Calculated properties

* low-density a-InGaZnO4 model with ρ = 5.53 g·cm⁻³, O atom (bonded to 3 In and 1 Zn; 3.67 Å from the defect) at interstitial H (charge -1; as H on metal; nearest metals Zn at 1.7 Å, In at 1.9 Å, Zn at 2.9 Å, In at 2.9 Å and In at 3.4 Å): LAK on r2SCAN geometries (remark: such values missed their lab check; a learned potential made the glass; usually not the lowest form at this charge) ¹⁷O quadrupole coupling constant (C_Q) -2.04 MHz